Calculations on CH2ClF (P21) (at 1 GPa) with HSE06+D3 yield a longest C–neighbour distance in the first coordination sphere of 1.085 Å and a ΔV/V of -10.37 %.